{"compound": "Sr2SnGeN", "space_group": "P21/m", "method": "r2SCAN+rVV10", "shear elastic modulus [GPa]": 31.4, "Young's modulus [GPa]": 77.8, "Poisson's ratio ν": 0.24, "theoretical density [g/cm³]": 5.04, "hydrostatic bulk modulus [GPa]": 48.9, "universal anisotropy index A^U": 0.49}